Calculated properties

## ordered Hf0.5Zr0.5Ag [P4mm]
r2SCAN results
shear modulus: 53 GPa
Young's modulus: 138 GPa

## Ag1 S4 Ta1 W1 [Cmcm]
r2SCAN+rVV10 results
shear modulus: 34 GPa
Young's modulus: 90 GPa

## La1 O24 Sb2 W4 Y5 [P2]
PBEsol results
shear modulus: 62 GPa
Young's modulus: 160 GPa

## B1 calcium selenide
r2SCAN+rVV10 results
shear modulus: 37 GPa
Young's modulus: 91 GPa

## Cs1 S6 Ta1 Ti2 [P-6c2]
r2SCAN results
shear modulus: 17 GPa
Young's modulus: 44 GPa

## CsLi2BaPt2 [P4/nmm]
r2SCAN+rVV10 results
shear modulus: 14 GPa
Young's modulus: 36 GPa

## Cs1 O2 Sc1 [R-3m]
r2SCAN+rVV10 results
shear modulus: 61 GPa
Young's modulus: 153 GPa

## B4 Ga2 Mg1 Ni1 O12 [P-1]
r2SCAN results
shear modulus: 104 GPa
Young's modulus: 261 GPa